Simulation summary

| Formula | Space group | Theory | Result |
|---|---|---|---|
| trigonal Sc2PBr2 | #164 | r2SCAN+rVV10 | plasma frequency ω_p 3.27 eV; root-mean-square Fermi velocity 5.69 ×10⁵ m/s; bulk resistivity × electron mean free path 26.7 ×10⁻¹⁶ Ω m²; smallest intraband plasma frequency 0.51 eV; maximum Drude plasma frequency 3.98 eV; ρ_0λ along the best axis 17.9 ×10⁻¹⁶ Ω m² |
| hexagonal NdAuSb | #194 | r2SCAN | plasma frequency ω_p 0.84 eV; root-mean-square Fermi velocity 4.08 ×10⁵ m/s; bulk resistivity × electron mean free path 327 ×10⁻¹⁶ Ω m²; smallest intraband plasma frequency 0.73 eV; maximum Drude plasma frequency 0.88 eV; ρ_0λ along the best axis 297 ×10⁻¹⁶ Ω m² |
| tetragonal La2SbP | #123 | r2SCAN+rVV10 | plasma frequency ω_p 0.56 eV; root-mean-square Fermi velocity 3.36 ×10⁵ m/s; bulk resistivity × electron mean free path 564 ×10⁻¹⁶ Ω m²; smallest intraband plasma frequency 0.54 eV; maximum Drude plasma frequency 0.58 eV; ρ_0λ along the best axis 534 ×10⁻¹⁶ Ω m² |
| La6RhGe2 | P-62m | r2SCAN | plasma frequency ω_p 2.22 eV; root-mean-square Fermi velocity 2.17 ×10⁵ m/s; bulk resistivity × electron mean free path 23.9 ×10⁻¹⁶ Ω m²; smallest intraband plasma frequency 2.20 eV; maximum Drude plasma frequency 2.27 eV; ρ_0λ along the best axis 23.3 ×10⁻¹⁶ Ω m² |
| rhombohedral Cs2PaTe3O12 | #166 | r2SCAN | plasma frequency ω_p 1.99 eV; root-mean-square Fermi velocity 5.45 ×10⁵ m/s; bulk resistivity × electron mean free path 67.3 ×10⁻¹⁶ Ω m²; smallest intraband plasma frequency 0.37 eV; maximum Drude plasma frequency 2.42 eV; ρ_0λ along the best axis 45.4 ×10⁻¹⁶ Ω m² |
| tetragonal V4Mn3Rh | #123 | r2SCAN | plasma frequency ω_p 4.26 eV; root-mean-square Fermi velocity 3.30 ×10⁵ m/s; bulk resistivity × electron mean free path 11.3 ×10⁻¹⁶ Ω m²; smallest intraband plasma frequency 4.15 eV; maximum Drude plasma frequency 4.45 eV; ρ_0λ along the best axis 10.6 ×10⁻¹⁶ Ω m² |
| BiSc4N2S | P-6m2 | r2SCAN | plasma frequency ω_p 3.85 eV; root-mean-square Fermi velocity 4.11 ×10⁵ m/s; bulk resistivity × electron mean free path 15.0 ×10⁻¹⁶ Ω m²; smallest intraband plasma frequency 1.69 eV; maximum Drude plasma frequency 4.56 eV; ρ_0λ along the best axis 11.1 ×10⁻¹⁶ Ω m² |
| Pr4Y11S22 | C2/m | r2SCAN | plasma frequency ω_p 1.13 eV; root-mean-square Fermi velocity 4.16 ×10⁵ m/s; bulk resistivity × electron mean free path 168 ×10⁻¹⁶ Ω m²; smallest intraband plasma frequency 0.39 eV; maximum Drude plasma frequency 1.81 eV; ρ_0λ along the best axis 70.1 ×10⁻¹⁶ Ω m² |
| tetragonal Ba2Mg3In5 | #115 | r2SCAN | plasma frequency ω_p 3.90 eV; root-mean-square Fermi velocity 6.83 ×10⁵ m/s; bulk resistivity × electron mean free path 22.9 ×10⁻¹⁶ Ω m²; smallest intraband plasma frequency 3.17 eV; maximum Drude plasma frequency 4.22 eV; ρ_0λ along the best axis 20.0 ×10⁻¹⁶ Ω m² |
| monoclinic Y2PtSn2 | #12 | r2SCAN | plasma frequency ω_p 2.65 eV; root-mean-square Fermi velocity 3.50 ×10⁵ m/s; bulk resistivity × electron mean free path 27.7 ×10⁻¹⁶ Ω m²; smallest intraband plasma frequency 2.19 eV; maximum Drude plasma frequency 3.00 eV; ρ_0λ along the best axis 23.8 ×10⁻¹⁶ Ω m² |
| Ru2HfSn | P4/mmm | r2SCAN | plasma frequency ω_p 0.82 eV; root-mean-square Fermi velocity 2.83 ×10⁵ m/s; bulk resistivity × electron mean free path 276 ×10⁻¹⁶ Ω m²; smallest intraband plasma frequency 0.77 eV; maximum Drude plasma frequency 0.92 eV; ρ_0λ along the best axis 161 ×10⁻¹⁶ Ω m² |
| cubic YPdPtSn | #216 | r2SCAN | plasma frequency ω_p 5.27 eV; root-mean-square Fermi velocity 6.89 ×10⁵ m/s; bulk resistivity × electron mean free path 12.9 ×10⁻¹⁶ Ω m² |
| tetragonal HfNi15Si4 | #123 | r2SCAN | plasma frequency ω_p 1.77 eV; root-mean-square Fermi velocity 1.58 ×10⁵ m/s; bulk resistivity × electron mean free path 29.2 ×10⁻¹⁶ Ω m²; smallest intraband plasma frequency 1.33 eV; maximum Drude plasma frequency 1.96 eV; ρ_0λ along the best axis 25.0 ×10⁻¹⁶ Ω m² |
| tetragonal TiRh4Zn3 | #123 | r2SCAN | plasma frequency ω_p 4.54 eV; root-mean-square Fermi velocity 5.62 ×10⁵ m/s; bulk resistivity × electron mean free path 14.0 ×10⁻¹⁶ Ω m²; smallest intraband plasma frequency 4.38 eV; maximum Drude plasma frequency 4.61 eV; ρ_0λ along the best axis 13.4 ×10⁻¹⁶ Ω m² |
| tetragonal CaPd2Zn9 | #141 | r2SCAN | plasma frequency ω_p 4.11 eV; root-mean-square Fermi velocity 4.58 ×10⁵ m/s; bulk resistivity × electron mean free path 14.8 ×10⁻¹⁶ Ω m²; smallest intraband plasma frequency 3.99 eV; maximum Drude plasma frequency 4.17 eV; ρ_0λ along the best axis 14.4 ×10⁻¹⁶ Ω m² |
| Sc4GaAsSe2 | P2/m | r2SCAN | plasma frequency ω_p 2.53 eV; root-mean-square Fermi velocity 4.61 ×10⁵ m/s; bulk resistivity × electron mean free path 37.2 ×10⁻¹⁶ Ω m²; smallest intraband plasma frequency 2.36 eV; maximum Drude plasma frequency 2.73 eV; ρ_0λ along the best axis 33.5 ×10⁻¹⁶ Ω m² |
| IrAu8 | I4/mmm | r2SCAN | plasma frequency ω_p 5.63 eV; root-mean-square Fermi velocity 6.31 ×10⁵ m/s; bulk resistivity × electron mean free path 10.6 ×10⁻¹⁶ Ω m²; smallest intraband plasma frequency 5.63 eV; maximum Drude plasma frequency 5.64 eV; ρ_0λ along the best axis 10.1 ×10⁻¹⁶ Ω m² |
| trigonal Mg2Hf4CN | #164 | r2SCAN | plasma frequency ω_p 3.85 eV; root-mean-square Fermi velocity 4.79 ×10⁵ m/s; bulk resistivity × electron mean free path 16.8 ×10⁻¹⁶ Ω m²; smallest intraband plasma frequency 2.02 eV; maximum Drude plasma frequency 4.49 eV; ρ_0λ along the best axis 12.6 ×10⁻¹⁶ Ω m² |
| rhombohedral MgAg3Ga3 | #148 | r2SCAN | plasma frequency ω_p 5.14 eV; root-mean-square Fermi velocity 9.33 ×10⁵ m/s; bulk resistivity × electron mean free path 18.3 ×10⁻¹⁶ Ω m²; smallest intraband plasma frequency 4.85 eV; maximum Drude plasma frequency 5.68 eV; ρ_0λ along the best axis 15.5 ×10⁻¹⁶ Ω m² |
| rhombohedral Cs2RaZn3F12 | #166 | r2SCAN | plasma frequency ω_p 0.92 eV; root-mean-square Fermi velocity 1.56 ×10⁵ m/s; bulk resistivity × electron mean free path 94.2 ×10⁻¹⁶ Ω m²; smallest intraband plasma frequency 0.13 eV; maximum Drude plasma frequency 1.13 eV; ρ_0λ along the best axis 63.4 ×10⁻¹⁶ Ω m² |
| tetragonal ScPd9Te2 | #123 | r2SCAN | plasma frequency ω_p 3.18 eV; root-mean-square Fermi velocity 3.05 ×10⁵ m/s; bulk resistivity × electron mean free path 16.3 ×10⁻¹⁶ Ω m²; smallest intraband plasma frequency 2.05 eV; maximum Drude plasma frequency 3.61 eV; ρ_0λ along the best axis 13.0 ×10⁻¹⁶ Ω m² |
| Hf2InC | R3m | r2SCAN | plasma frequency ω_p 3.96 eV; root-mean-square Fermi velocity 7.20 ×10⁵ m/s; bulk resistivity × electron mean free path 23.2 ×10⁻¹⁶ Ω m²; smallest intraband plasma frequency 1.37 eV; maximum Drude plasma frequency 4.75 eV; ρ_0λ along the best axis 16.1 ×10⁻¹⁶ Ω m² |
| tetragonal WRh2Pt | #139 | r2SCAN | plasma frequency ω_p 5.04 eV; root-mean-square Fermi velocity 4.34 ×10⁵ m/s; bulk resistivity × electron mean free path 9.53 ×10⁻¹⁶ Ω m²; smallest intraband plasma frequency 4.77 eV; maximum Drude plasma frequency 5.54 eV; ρ_0λ along the best axis 7.47 ×10⁻¹⁶ Ω m² |
| triclinic Cr2Ni9As | #2 | r2SCAN | plasma frequency ω_p 2.47 eV; root-mean-square Fermi velocity 1.55 ×10⁵ m/s; bulk resistivity × electron mean free path 13.8 ×10⁻¹⁶ Ω m²; smallest intraband plasma frequency 2.13 eV; maximum Drude plasma frequency 3.00 eV; ρ_0λ along the best axis 10.1 ×10⁻¹⁶ Ω m² |
| Co4Ga3Ge | P4/mmm | r2SCAN | plasma frequency ω_p 4.46 eV; root-mean-square Fermi velocity 5.17 ×10⁵ m/s; bulk resistivity × electron mean free path 13.3 ×10⁻¹⁶ Ω m²; smallest intraband plasma frequency 2.92 eV; maximum Drude plasma frequency 5.06 eV; ρ_0λ along the best axis 10.4 ×10⁻¹⁶ Ω m² |
| Ta3ReRu | P4/mmm | r2SCAN | plasma frequency ω_p 4.21 eV; root-mean-square Fermi velocity 4.57 ×10⁵ m/s; bulk resistivity × electron mean free path 13.5 ×10⁻¹⁶ Ω m²; smallest intraband plasma frequency 2.43 eV; maximum Drude plasma frequency 4.86 eV; ρ_0λ along the best axis 10.1 ×10⁻¹⁶ Ω m² |
| tetragonal Hf6RuZn | #139 | r2SCAN | plasma frequency ω_p 2.94 eV; root-mean-square Fermi velocity 3.15 ×10⁵ m/s; bulk resistivity × electron mean free path 19.2 ×10⁻¹⁶ Ω m²; smallest intraband plasma frequency 2.83 eV; maximum Drude plasma frequency 2.99 eV; ρ_0λ along the best axis 18.1 ×10⁻¹⁶ Ω m² |
| antiperovskite Ni3InN | - | r2SCAN | plasma frequency ω_p 3.04 eV; root-mean-square Fermi velocity 3.69 ×10⁵ m/s; bulk resistivity × electron mean free path 20.5 ×10⁻¹⁶ Ω m² |
| Y3Au7Ge4 | C2/m | r2SCAN | plasma frequency ω_p 3.44 eV; root-mean-square Fermi velocity 5.93 ×10⁵ m/s; bulk resistivity × electron mean free path 26.1 ×10⁻¹⁶ Ω m²; smallest intraband plasma frequency 2.87 eV; maximum Drude plasma frequency 4.15 eV; ρ_0λ along the best axis 18.4 ×10⁻¹⁶ Ω m² |
| orthorhombic Sr6Sn5N2 | #59 | r2SCAN | plasma frequency ω_p 1.76 eV; root-mean-square Fermi velocity 5.25 ×10⁵ m/s; bulk resistivity × electron mean free path 84.4 ×10⁻¹⁶ Ω m²; smallest intraband plasma frequency 0.39 eV; maximum Drude plasma frequency 2.94 eV; ρ_0λ along the best axis 30.0 ×10⁻¹⁶ Ω m² |
| orthorhombic Cs2RbAgCl5 | #36 | r2SCAN+rVV10 | plasma frequency ω_p 1.54 eV; root-mean-square Fermi velocity 2.55 ×10⁵ m/s; bulk resistivity × electron mean free path 71.8 ×10⁻¹⁶ Ω m²; smallest intraband plasma frequency 0.13 eV; maximum Drude plasma frequency 2.43 eV; ρ_0λ along the best axis 40.1 ×10⁻¹⁶ Ω m² |
| tetragonal Li4Hg | #87 | r2SCAN | plasma frequency ω_p 6.16 eV; root-mean-square Fermi velocity 8.35 ×10⁵ m/s; bulk resistivity × electron mean free path 11.2 ×10⁻¹⁶ Ω m²; smallest intraband plasma frequency 6.05 eV; maximum Drude plasma frequency 6.38 eV; ρ_0λ along the best axis 10.4 ×10⁻¹⁶ Ω m² |